First-principles data

r²SCAN+SOC predicts that cubic MoFe₄Au (F-43m) (+2% (001) biaxial strain) (remark: doubtful) has a maximum absolute m_orb over all atomic sites of 0.029 μB.
r²SCAN+D3(BJ) predicts that triclinic PdS₂Br₆ (P-1) (remark: doubtful) has a harmonic mean of the directional hole effective masses of 1.506 m0.